Simulation summary

| Compound | System | Theory | Remark | log10 of the forward rate coefficient in s⁻¹ at 200 °C | log10 of the forward rate coefficient in s⁻¹ at 300 °C | log10 of the forward rate coefficient in s⁻¹ at 400 °C | log10(k_rev/s⁻¹) at 300 °C, per site at unit coverages |
|---|---|---|---|---|---|---|---|
| reaction Me-amd* → CH3NC(CH2)NCH3* + H* on Ru(10-11) | Me-amd: N,N'-dimethylacetamidinate | harmonic transition-state theory on optB88-vdW//rev-vdW-DF2 | the same calculation in rev-vdW-DF2 missed its lab check on barriers | 6.3 | 7.4 | 8.2 | 6.0 |